Simulation summary

tetragonal NbFeBa2O6 (space group P4/mmm, no. 123), substitutional fluorine impurity at the oxygen site (next to 2 Fe), F doping level: 16.7%
functional: GGA-PBEsol
remark: not the ground state
unit-cell edge length a: 4.060 Å
lattice parameter c: 8.071 Å
⟨d⟩ from the doped site to its 2 NNs: 2.052 Å
atomic volume change ΔΩ/Ω0: 2.086 %

K5Cl3Br2 (space group C2/m), (100) surface, 13.3 Å film
functional: r²SCAN
CBM depth below vacuum: 2.12 eV

MnCoPtNi (space group Pmm2), (110) surface, 4.3 Å film
functional: GGA-PBEsol
remark: doubtful
spin polarization near the Fermi level: -53.31 %

Ni2In3 (space group P-3m1), (10-10) surface, 3.8 Å film
functional: GGA-PBEsol
surface formation energy: 1.41 J m-2

monoclinic Ga2Cd3GeO8 (space group Cm, no. 8)
functional: r²SCAN
remark: doubtful
directionally averaged hole effective mass (harmonic mean): 1.286 mₑ

InGaSSe (space group P-3m1)
functional: PBE+D3(BJ)
unit-cell edge length a: 3.801 Å
lattice parameter c: 16.11 Å
mass per unit volume: 4.868 g/cm3
⟨dNN⟩: 2.512 Å
mean spacing of neighbouring layers: 8.056 Å

orthorhombic Al2CuMg (space group Cmcm, no. 63), (001) slab, slab thickness = 14.2 Å
functional: LDA
work function Φ: 4.21 eV

rhombohedral Sb2S3 (space group R-3m, no. 166), 2D form, 2-layer-thick film
functional: r²SCAN+D4
energy of cleavage: 0.25 J m-2